With r2SCAN meta-GGA, we obtain for YRuAl (Pnma, orthorhombic) an interband part of Im ε(ω) at a photon energy of 3 eV of 12 and an interband part of Im ε(ω) at a photon energy of 5 eV of 6.6.

With r2SCAN meta-GGA, we obtain for Mn6Ni16As7 (Fm-3m) a bare intraband plasma frequency ħω_p of 2.31 eV, a localized surface plasmon resonance quality factor −ε1/ε2 at 633 nm of 0.09, a solar energy absorption of an opaque layer of 43 %, a fraction of daylight transmitted by a 10-nm-thick film of 29 % and an absorptive part ε2 of the interband dielectric function averaged from 800 to 2500 nm of 45.

Calculations on KWO(P2O7) (P21/c) with r²SCAN+U yield a modulus of elasticity in shear of 23.2 GPa, a tensile modulus of 58.2 GPa, a Poisson coefficient of 0.25, a crystal density of 3.95 g cm⁻³, a bulk modulus −V(∂P/∂V) of 37.4 GPa and a universal anisotropy index A^U of 0.80.

Calculations on La3Ag3Zn (C2/m, monoclinic) with r2SCAN meta-GGA yield a formation energy of -0.28 eV per atom.

Calculations on BaZn2Ga (Amm2) with r2SCAN meta-GGA yield a density of states at the Fermi level of 0.45 per eV per atom.

Calculations on Sr4LaAg5 (P4/mmm, tetragonal) with r2SCAN meta-GGA yield a free-carrier plasma frequency of 4.12 eV, a Fermi-surface rms average of vF of 4.67 ×10⁵ m/s, a ρ0 × λ of 14.6 ×10⁻¹⁶ Ω m², an ωp,min of 3.77 eV, a ħω_p (max) of 4.28 eV and a ρλ product along the best axis of 13.3 ×10⁻¹⁶ Ω m².

With r2SCAN meta-GGA, we obtain for Rb2CrMoN4 (R3, rhombohedral) an effective hole mass parallel to the ab plane of 1.9 m0 and a hole mass parallel to the c-axis of 0.56 m0.

Calculations on Y2Ni2Si3 (Cmcm, orthorhombic) with r2SCAN meta-GGA yield a ratio of absorption cross-section to particle volume for a small sphere suspended in water at wavelengths of 400 to 700 nm of 14 μm²/μm³ and a ratio of absorption cross-section to particle volume for a small sphere suspended in water at wavelengths of 700 to 1350 nm of 5.2 μm²/μm³.

With r2SCAN meta-GGA, we obtain for Y2CdGe2 (P4/mbm, tetragonal) a reflectance at 450 nm of 50 %, a reflectance at 550 nm of 50 %, a reflectance at 633 nm of 48 % and a reflectance at 650 nm of 47 %.

Calculations on Ca8Rh3Au2 (Cmmm, orthorhombic) with r2SCAN meta-GGA yield a ratio of absorption cross-section to particle volume for a small sphere suspended in water at wavelengths of 400 to 700 nm of 33 μm²/μm³ and a ratio of absorption cross-section to particle volume for a small sphere suspended in water at wavelengths of 700 to 1350 nm of 5.3 μm²/μm³.

With r2SCAN meta-GGA, we obtain for Ag2AlSnS4 (I-4, tetragonal) an average volume per atom of 23.8 Å³/atom.

With r²SCAN shifted to the HSE06 gap, we obtain for IrSbSe (P21/c, monoclinic) a static refractive index n(0) of 3.78, a high-frequency relative permittivity of 14.3, an index of refraction at 589 nm of 4.78, an optical birefringence (λ → ∞) of 0.130, a double refraction for 589 nm light of 0.539 and a direct optical absorption onset E_onset at 1 μm⁻¹ of 1.69 eV.

With r2SCAN meta-GGA, we obtain for Pr9Ga4 (I4/m) an elastic modulus c11 of 66.8 GPa, an elastic modulus c12 of 43.4 GPa, an elastic modulus c13 of 27.7 GPa, an elastic modulus c33 of 70.2 GPa, an elastic modulus c44 of 24.4 GPa and an elastic modulus c66 of 29.8 GPa.

Calculations on TaSeO5 (P1, triclinic) with r2SCAN meta-GGA yield an elastic modulus c44 of 70.7 GPa, an elastic modulus c55 of 15.1 GPa, an elastic modulus c66 of 9.1 GPa, an elastic modulus c14 of -6.3 GPa, an elastic modulus c15 of -3.6 GPa and an elastic modulus c16 of 3.8 GPa.

With r²SCAN+U, we obtain for Cs2MnF6 (Fm-3m, cubic) a principal component of the electric field gradient at the cesium site of 0.00 ×10²¹ V/m², a principal component of the electric field gradient at the manganese site of 0.00 ×10²¹ V/m², a principal component of the electric field gradient at the fluorine site of 12.9 ×10²¹ V/m² and an EFG asymmetry parameter η at the F site of 0.00.

Calculations on C8H9ClO2 (Pnma) with r²SCAN+rVV10 yield a formation energy of -0.23 eV per atom.

Calculations on NiAs-type BaO (P63/mmc, hexagonal) with r2SCAN meta-GGA yield an average Bader charge of Ba of 1.46 e and an average Bader charge of O of -1.46 e.

With r²SCAN+U, we obtain for LiTlNpF6 (P-31c, trigonal) a principal component of the electric field gradient at the fluorine site of 2.60 ×10²¹ V/m² and an EFG asymmetry parameter η at the F site of 0.75.

Calculations on ScRu4Ga3 (Pmmm, orthorhombic) with r2SCAN meta-GGA yield a theoretical electronic band gap of 0.00 eV.

Calculations on CaMg14NiO16 (Pmmm, orthorhombic) with r²SCAN+U shifted to the HSE06 gap yield a na(589 nm) of 1.75, a refractive index at 589 nm for light polarized along b of 1.73 and an index of refraction along c at a wavelength of 589 nm of 1.73.

With r²SCAN+rVV10, we obtain for C10H6Cl4O2P2 (P21, monoclinic) a C 2p orbital occupancy per atom of 2.9, an occupied C 2p band centre relative to the VBM of -4.58 eV, a H 1s orbital occupancy per atom of 0.7, an occupied H 1s band centre relative to the VBM of -5.54 eV, a P 3p orbital occupancy per atom of 1.6 and an occupied P 3p band centre relative to the VBM of -5.72 eV.

Calculations on PtInSn (F-43m) with r2SCAN meta-GGA (remark: metallic, and in good metals electrons carry most of the heat) yield a Pugh's ratio B/G of 3.21, a longitudinal wave speed cL of 3.78 km s⁻¹, a transverse acoustic velocity of 1.77 km s⁻¹, an average elastic wave velocity vm of 2.00 km s⁻¹, a Debye temperature θD of 212 K and an amorphous limit of the lattice thermal conductivity of 0.52 W/(m·K).

With r²SCAN+rVV10, we obtain for La2Sb (I4/mmm, tetragonal) a ρ × λ (worst axis) of 52.2 ×10⁻¹⁶ Ω m² and a degree of spin polarization of the current of 26 %.

With r²SCAN + SOC, we obtain for Rb2Ag4S3 (C2/m, monoclinic) a spin splitting of the valence band of 0.00 meV, a spin-splitting parameter α of the valence band of 0.00 eV Å, a conduction-band spin splitting of 0.00 meV and a spin-splitting coefficient α for conduction electrons of 0.00 eV Å.

Calculations on YFeCoP2 (I-4m2, tetragonal) with r2SCAN meta-GGA yield a principal component of the electric field gradient at the yttrium site of -2.51 ×10²¹ V/m², an EFG asymmetry parameter η at the Y site of 0.07, a principal component of the electric field gradient at the iron site of 2.52 ×10²¹ V/m², an EFG asymmetry parameter η at the Fe site of 0.00, a principal component of the electric field gradient at the cobalt site of -1.54 ×10²¹ V/m² and an EFG asymmetry parameter η at the Co site of 0.00.

With r2SCAN meta-GGA, we obtain for Au6Ga2Al (P-62m, hexagonal) a N(EF) including spin-orbit coupling of 0.29 per eV per atom.

Calculations on Y3NiRh2In3 (P-62m) with r2SCAN meta-GGA yield an elastic modulus c11 of 144 GPa, an elastic modulus c12 of 77.8 GPa, an elastic modulus c13 of 86.9 GPa, an elastic modulus c33 of 126 GPa and an elastic modulus c44 of 54.5 GPa.

Calculations on Sc3PdZn3Ge2 (P-62m, hexagonal) with r2SCAN meta-GGA yield a free-carrier plasma frequency of 2.89 eV, a Fermi-surface rms average of vF of 3.94 ×10⁵ m/s, a ρ0 × λ of 25.3 ×10⁻¹⁶ Ω m², an ωp,min of 2.47 eV, a ħω_p (max) of 3.58 eV and a ρλ product along the best axis of 16.2 ×10⁻¹⁶ Ω m².

With r2SCAN meta-GGA, we obtain for Mg3Rh2Ga2 (R-3m, rhombohedral) a Rh 4d projected DOS at the Fermi level (states/eV per Rh atom) of 0.60, a Ga 4s projected DOS at the Fermi level (states/eV per Ga atom) of 0.064 and a Ga 4p projected DOS at the Fermi level (states/eV per Ga atom) of 0.60.

With r2SCAN meta-GGA, we obtain for the 237Np Mössbauer spectrum of CdNpMoO6 (P42nm) a Np isomer shift relative to NpAl2 of -48 mm/s.

Calculations on Li3PdNp2S6 (C2/m) with r²SCAN shifted to the HSE06 gap yield a static refractive index n(0) of 2.88, a high-frequency relative permittivity of 8.27, an index of refraction at 589 nm of 2.49, an optical birefringence (λ → ∞) of 0.524, a double refraction for 589 nm light of 0.327 and a direct optical absorption onset E_onset at 1 μm⁻¹ of 1.45 eV.

With r2SCAN meta-GGA, we obtain for PtAlSn (F-43m, cubic) a compression modulus of 133 GPa.